| crystal | symmetry | theory | remark | mixing energy relative to FrPbF<sub>3</sub> and CsPbF<sub>3</sub> in the Pm-3m structure [meV/atom] |
|---|---|---|---|---|
| francium cesium lead fluoride (FrCsPb<sub>2</sub>F<sub>6</sub>) | Fm-3m | MS-PBEl | doubtful: the cell and its end members may not have kept one structure | 0.058 |